| Formula | Symmetry | Case | Functional | Mean outward shift of the defect site's first shell of neighbours [Å] | Largest shift of a host atom [Å] |
|---|---|---|---|---|---|
| SrMgZn₂Ge₂ | P3̄m1, #164 | neutral magnesium on the germanium site (Mg(Ge)), 24-site supercell | DFT (PBEsol) | 0.060 | 0.242 |
| Ti₅N₂ | P1̄, #2 | neutral titanium-site vacancy (V(Ti)) (site 2 of 3), 28-site supercell | DFT (r2SCAN) | -0.007 | 0.110 |
| Cd2Hg2S3Te | Pm | neutral Cd-on-Hg antisite (next to 3 S and 1 Te), 32-atom cell | DFT (r2SCAN) | -0.023 | 0.053 |
| Cd₃STe₂ | P3m1, #156 | neutral cadmium-site vacancy (V(Cd)) (site 6 of 6), 48-site supercell | DFT (r2SCAN) | -0.023 | 0.330 |
| Sr3NiAg | P-1 | neutral Ni vacancy, 30-atom cell | DFT (r2SCAN) | 0.313 | 0.453 |
| InCdGaF₆ | P312, #149 | neutral fluorine-site vacancy (V(F)), 27-site supercell | DFT (r2SCAN) | 0.130 | 0.430 |
| Heusler ScPd₂Pb | - | neutral scandium on the palladium site (Sc(Pd)), 32-site supercell | DFT (r2SCAN) | 0.118 | 0.168 |
| Y₇Au₂Te₂ | Imm2, #44 | neutral yttrium-site vacancy (V(Y)) (next to 3 Te), 33-site supercell | DFT (r2SCAN) | 0.001 | 0.187 |
| NbPd₅Zn | P4/mmm, #123 | neutral palladium-site vacancy (V(Pd)) (11-fold site), 28-site supercell | DFT (r2SCAN) | -0.044 | 0.139 |
| Au₈Ag₃In₂ | Cmmm, #65 | neutral silver on the indium site (Ag(In)), 26-site supercell | DFT (r2SCAN) | -0.006 | 0.021 |
| Ta₃Au | P4/mmm, #123 | neutral gold-site vacancy (V(Au)), 32-site supercell | DFT (r2SCAN) | -0.058 | 0.091 |
| Ba2UZnO6 | Fm-3m | neutral O vacancy, 40-atom cell | DFT (PBEsol) | 0.040 | 0.135 |
| Nb₂RuSi₂ | C2/m, #12 | neutral ruthenium-site vacancy (V(Ru)), 30-site supercell | DFT (r2SCAN) | -0.230 | 0.240 |
| Y₄BiTe₃ | I4/mmm, #139 | neutral yttrium-site vacancy (V(Y)) (next to 1 Bi and 5 Te), 40-site supercell | DFT (r2SCAN) | -0.045 | 0.144 |
| ScInAlN₃ | P3m1, #156 | neutral scandium on the indium site (Sc(In)) (site 1 of 2), 36-site supercell | DFT (PBEsol) | -0.056 | 0.059 |
| HfPd₁₄Ag | P4/mmm, #123 | neutral palladium-site vacancy (V(Pd)) (site 2 of 5), 32-site supercell | DFT (r2SCAN) | -0.025 | 0.042 |
| SrPt₅ | P6/mmm, #191 | neutral platinum-site vacancy (V(Pt)) (8-fold site), 36-site supercell | DFT (r2SCAN) | -0.049 | 0.103 |
| SrNi₂Ge | P6₃/mmc, #194 | neutral nickel on the germanium site (Ni(Ge)), 32-site supercell | DFT (r2SCAN) | -0.019 | 0.043 |
| Ti3Ga2N | P4132 | neutral Ga vacancy, 24-atom cell | DFT (r2SCAN) | -0.013 | 0.163 |
| Fe₂GaAl | Pm3̄m, #221 | neutral aluminum-site vacancy (V(Al)) (site 2 of 2), 32-site supercell | DFT (r2SCAN) | -0.294 | 0.298 |
| Ba₂RhNi | R3m, #160 | neutral nickel-site vacancy (V(Ni)), 28-site supercell | DFT (r2SCAN) | 0.259 | 0.259 |
| CdIn2S2Se2 | C2 | neutral In vacancy (site 1 of 2), 35-atom cell | DFT (r2SCAN) | -0.522 | 1.091 |
| Hf₄Bi₂AsP | P3̄m1, #164 | neutral hafnium-site vacancy (V(Hf)) (next to 3 P), 32-site supercell | DFT (r2SCAN) | -0.011 | 0.086 |
| Cd3ZnSe2Te2 | Pmm2 | neutral Cd vacancy (site 3 of 3), 32-atom cell | hybrid DFT (HSE06) | -0.383 | 0.804 |